With r2SCAN, we obtain for Co1 Ni1 Te6 (space group R-3) a single-crystal elastic constant C44 of 14.6 GPa.
With r2SCAN, we obtain for Ag1 Cu4 Sm1 (space group F-43m) an enthalpy of formation of -0.21 eV/atom.
With r2SCAN, we obtain for Hf2 N1 Pt1 Ti1 (space group P4/mmm) a Weiss temperature of 3.0 K.
Calculations on η′-Cu₆Sn₅(001) on rhombohedral GeTe(11-20) with r²SCAN+rVV10 with HSE06 band edges (remark: this method failed a lab check: a barrier's change between two metals on one substrate) yield a p-type Schottky barrier of -0.10 eV.
With evGW0, we obtain for β-AgI (space group P6₃mc) (at the r2SCAN+rVV10 geometry) a calculated min. direct gap of 3.37 eV. When it is measured, the band gap is 2.8 eV (wurtzite, 300 K).
With r2SCAN, we obtain for Li2UNpN4 (space group I-4m2) a U magnetic moment of 0.13 Bohr magnetons and a Np magnetic moment of 2.51 Bohr magnetons.
Calculations on V2CoIr (space group P4/mmm) with r²SCAN + SOC yield an iridium orbital moment m_orb for S ∥ c of 0.023 Bohr magnetons and a m_orb(Ir) for M ∥ a of 0.014 Bohr magnetons.
Calculations on Y on Sc's site in YSc2N3 (space group P-3m1) (in the growth that favours it most) with r²SCAN with HSE06 band edges yield an E_f(q = 0, E_F = E_VBM) of 0.23 eV.
Calculations on ZnGe(PO4)2 (space group C2/m) (at 300 K) with r2SCAN yield a percent of heat-carrying phonon scattering due to four-phonon processes of 22.
With r²SCAN + SOC, we obtain for Fe4 O15 Sr5 W1 (space group C2/m) a magnetocrystalline anisotropy K of 0.018 MJ/m³ and an anisotropy energy E_ani of 0.0086 meV per magnetic atom.
With HSE06, we obtain for a thallium-on-selenium antisite in Hf1 Se3 Tl2 (space group P2₁/m) (Wyck. 2e, frac. coords [0.45, 0.25, 0.29]) a (3+/2+) charge transition level above the VBM of 0.27 eV, a (3+/2+) charge transition level below the CBM of 0.76 eV, a (2+/+) charge transition level above the VBM of 0.55 eV and a (2+/+) charge transition level below the CBM of 0.48 eV.
Calculations on NaTl-type LiGa(111) on trigonal BaMg₂Bi₂(0001) with r²SCAN+rVV10 with HSE06 band edges (remark: this method failed a lab check: a barrier's change between two metals on one substrate) yield a p-type Schottky barrier of 0.24 eV.
With r2SCAN, we obtain for the 197Au Mössbauer spectrum of Sr2AuGa3Sn4 (space group P-4m2) an Au Mössbauer ΔE_Q of -0.79 mm/s, a V_zz at the Au nucleus of -7.44 ×10²¹ V/m² and an asymmetry parameter of the electric field gradient at Au of 0.00.
Calculations on Cu on Al's site in amorphous HfAl2O5 (mean over sites) with HSE06 (remark: this method failed its lab check; a learned potential made the glass) yield a (0/-) charge transition level above the VBM of 1.34 eV, a (0/-) charge transition level below the CBM of 4.39 eV, a (-/2-) charge transition level above the VBM of 3.91 eV and a (-/2-) charge transition level below the CBM of 1.83 eV.
With r²SCAN + SOC, we obtain for HfTi2V (space group P4/mmm) a m_orb(Hf) for M ∥ a of -0.016 Bohr magnetons.
Calculations on Au1 Ba2 In3 Pt4 (space group P-4m2) with r2SCAN yield a V_zz at the Au nucleus of 4.69 ×10²¹ V/m² and an asymmetry parameter of the electric field gradient at Au of 0.00.
Calculations on the antimony self-interstitial in Al1 In3 Sb4 (space group I-42m) with HSE06 yield a (+/0) charge transition level above the VBM of 0.63 eV and a (+/0) charge transition level below the CBM of 0.20 eV.
Calculations on Al5 Ir2 Y1 (space group Immm) with r2SCAN yield a V_zz at the Ir nucleus of 7.10 ×10²¹ V/m², an asymmetry parameter of the electric field gradient at Ir of 0.82, an absolute value of the nuclear quadrupole coupling constant of iridium of 140 MHz and a position of the highest-frequency peak in the iridium NQR spectrum of 77.5 MHz.
Calculations on CoPd2Pt (space group P4mm) with r²SCAN + SOC yield a magnetocrystalline anisotropy K of 3.07 MJ/m³, an anisotropy energy E_ani of 1.1 meV per magnetic atom, an anisotropy field B_a of 12 T, a κ (magnetic hardness) of 3.14 and a theoretical (BH)_max of 78 kJ/m³.
With r²SCAN+rVV10, we obtain for Cl1 N1 Np1 (space group R-3m) a depth of the opposite-spin VBM below the overall VBM of 1.22 eV and a spin splitting between the conduction band edges of 0.57 eV.
With r2SCAN, we obtain for the 197Au nuclear gamma resonance (NGR) spectrum of Au2 Sn7 Sr3 (space group P2/m) an Au Mössbauer ΔE_Q of -0.30 mm/s, a V_zz at the Au nucleus of -2.75 ×10²¹ V/m² and an asymmetry parameter of the electric field gradient at Au of 0.40.
Calculations on a vacancy on the indium sublattice in In1 O6 Sr2 Ta1 (space group I4/m) with HSE06 (remark: The perfect crystal gains by a distortion that a defect or a carrier set off in another calculation, so it is probably unstable at 0 K, and these numbers are for the undistorted form) yield a (3+/+) charge transition level above the VBM of 1.04 eV.
Calculations on Cu3 Ni1 (space group P-6m2) with r²SCAN + SOC yield a magnetocrystalline anisotropy K of -0.0080 MJ/m³ and an anisotropy energy E_ani of -0.0022 meV per magnetic atom.
With BEEF-vdW, we obtain for tetragonal LiYF₄ a longitudinal acoustic velocity (v_L) of 5.68 km s⁻¹, a transverse speed of sound of 3.00 km s⁻¹ and a Debye temperature T_D of 427 K.
Calculations on V on Sm's site in RbSmO2 (space group R-3m) with r²SCAN with HSE06 band edges (remark: further charges may be stable) yield a full width at half maximum of the emission band at 300 K for hole capture at charge +1 of 0.67 eV.
Calculations on Ta on Y's site in amorphous Y2O3 with HSE06 (remark: this method failed its lab check; a learned potential made the glass) yield a standard deviation of the thermodynamic transition level ε(+1/0) with respect to the VBM, over sites of 0.21 eV, a standard deviation of the thermodynamic transition level ε(0/-1) with respect to the VBM, over sites of 0.20 eV and a standard deviation of the thermodynamic transition level ε(+2/0) with respect to the VBM, over sites of 0.18 eV.
Calculations on an aluminum dopant on a germanium site in K2NiF4-type Ca₂GeO₄ (at the chemical potential limit most favorable to the defect) with r²SCAN with HSE06 band edges (remark: further charges may be stable) yield an E_f(q = 0, E_F = E_VBM) of 0.38 eV and an E_f(q = -1, E_F = E_VBM) of 1.45 eV.
With r²SCAN+rVV10, we obtain for Ag1 In2 P1 Se2 (space group I-4m2) a phonon entropy S_ph(50 K) of 49.8 J/(mol K), a phonon entropy S_ph(100 K) of 105.6 J/(mol K), a phonon entropy S_ph(200 K) of 187.8 J/(mol K), a phonon entropy S_ph(298 K) of 242.4 J/(mol K), a phonon entropy S_ph(600 K) of 343.8 J/(mol K) and a phonon entropy S_ph(1000 K) of 419.4 J/(mol K).
Calculations on an InₓAl₁₋ₓAs (x = 0.0625)/In₀.₅₆₂₅Al₀.₄₃₇₅As₀.₃₇₅P₀.₆₂₅ heterostructure, coherently strained to (110)-oriented GaAs with HSE06 + SOC yield a CBO (In₀.₅₆₂₅Al₀.₄₃₇₅As₀.₃₇₅P₀.₆₂₅ relative to In₀.₀₆₂₅Al₀.₉₃₇₅As) of 0.008 eV.
With HSE06 + SOC, we obtain for holes in Fe2 Si1 Ti1 (space group Fm-3m) a S at carrier concentration 1e+18 cm⁻³ and T = 300 K of 518 uV/K, a S at carrier concentration 1e+19 cm⁻³ and T = 300 K of 323 uV/K, a S at carrier concentration 1e+20 cm⁻³ and T = 300 K of 148 uV/K and a S at carrier concentration 1e+21 cm⁻³ and T = 300 K of 41 uV/K.
Calculations on Ir1 Pt4 V5 (space group P4/mmm) with r2SCAN yield a V_zz at the Ir nucleus of 7.00 ×10²¹ V/m², an asymmetry parameter of the electric field gradient at Ir of 0.00, an absolute value of the nuclear quadrupole coupling constant of iridium of 138 MHz and a position of the highest-frequency peak in the iridium NQR spectrum of 69.1 MHz.
With r2SCAN, we obtain for the 193Ir Mössbauer spectrum of Zr3CoIr2Ga2Al (space group Amm2) an Ir Mössbauer ΔE_Q of 6.30 mm/s, a V_zz at the Ir nucleus of 40.7 ×10²¹ V/m² and an asymmetry parameter of the electric field gradient at Ir of 0.16.